Computed values

Formula & Symmetry & Case & Theory & Heat of formation [eV per atom] & experimental value \\
\hline
La2MgRu2 & P4/mbm & - & r2SCAN & -0.10 & - \\
Ag8Cd15Al8RhO32 & I-4 & - & r2SCAN & -1.58 & - \\
YMgCo2Ni2 & Imm2 & - & r2SCAN & -0.19 & - \\
CoTiO3 & R-3 & - & r2SCAN & -2.47 & formation enthalpy = -1207.5 kJ/mol (trigonal, 298 K) \\
YPb2 & I4/mmm & - & r2SCAN & -0.30 & YPb2 (phase not stated): formation enthalpy = -111.7 kJ/mol (direct isoperibol calorimetry) \\
CaPd3 & Pm-3m & - & r2SCAN & -0.52 & - \\
ScMnSi & P-62m & - & r2SCAN & -0.67 & - \\
DyNiGe2 & Cmcm & - & r2SCAN & -0.75 & - \\
NiRu5 & Amm2 & - & r2SCAN & 0.06 & - \\
Pb3Bi2S6 & C2/m & - & r2SCAN+rVV10 & -0.57 & - \\
D03 Fe3Co & Fm-3m & - & r2SCAN & -0.12 & - \\
BiTiO3Cl & Pnma & - & HSE06 & -2.16 & - \\
LiGe3SbTe5 & R3m & - & r2SCAN & -0.21 & - \\
HfTaRe2 & Fm-3m & - & r2SCAN & -0.45 & - \\
InNbO3 & I4_1md & treated as non-magnetic & HSE06 & -2.14 & - \\
Fe31Cu & Fm-3m & - & r2SCAN & 0.01 & - \\
Bi12Sc11InO48 & C2 & - & HSEsol & -1.99 & - \\
ScWSi & Pnma & - & r2SCAN & -0.57 & - \\
YMoC2 & Pnma & - & PBEsol & -0.33 & - \\
Pr2Ni5B4 & C2/m & - & r2SCAN & -0.47 & - \\
NbTe5 & Cmcm & - & r2SCAN+rVV10 & -0.26 & - \\
ThNCl & P4/nmm & - & r2SCAN+rVV10 & -2.51 & - \\
Fe2Co3 & I4/mmm & - & r2SCAN & -0.18 & - \\
La3Hg & P6_3/mmc & - & r2SCAN & -0.26 & - \\